Ge5Pb3C6 (space group Cm) by HISS -> volume 17 Å^3/atom
ZnTlAlSe$_3$Te (space group P1) by B3LYP -> softest optical mode frequency at q = 0 (negative if unstable) 58.79 cm^-1